First-principles data

- HfO2(001) slab [Pbca], 5.1 Å film: DFT (PBEsol) VBM depth below vacuum 7.3 eV
- MgI2, Br substituting for I in a sheet, 1 in 24: hybrid DFT (HSE06) VBM depth below vacuum 7.2 eV
- rutile-type ZrO2(001) slab [P42/mnm], 8.2 Å film: DFT (PBEsol) VBM depth below vacuum 5.2 eV
- GeSiO4 [Cmmm], (100) surface, 12.3 Å film: DFT (PBE) VBM depth below vacuum 8.0 eV